Simulation summary

compound & functional & remark & energy of the substitutional Si above the most stable state of Si there [eV] & energy of the pair of substitutional Si and a vacancy on Mo sites above the most stable state of Si there [eV] & energy of the Si interstitial or interstitialcy above the most stable state of Si there [eV] \\
\hline
Si diffusion along the Σ3 (110) twist grain boundary in bcc Mo & RPBE & the same calculation in r2SCAN missed its lab check & 0.00 & 2.16 & 3.40 \\